Computed values

formula	space group	theory	paramagnetic Curie temperature θ$_{p}$ [K]
Co(SO4)2	P1	r2SCAN+U	-122
AgGd$_{3}$O$_{6}$	P$\bar{1}$	r²SCAN	-20